First-principles data

formula	case	functional	remark	valence band offset (PtSe2's edge minus the polar layer's) [eV]	valence band edge of PtSe2 relative to the vacuum below the polar layer [eV]	conduction band offset (PtSe2's edge minus the polar layer's) [eV]	conduction band edge of PtSe2 relative to the vacuum below the polar layer [eV]
monolayer PtSe2 on a polar monolayer of CuGaP2Se6	√3×√3 on 1×1 cells, rotated by 30°, the polar layer strained to fit, the polar layer's dipole away from PtSe2, which lies on its side without the Cu	optB86b-vdW	not checked against measurements	0.332	-5.287	0.754	-4.024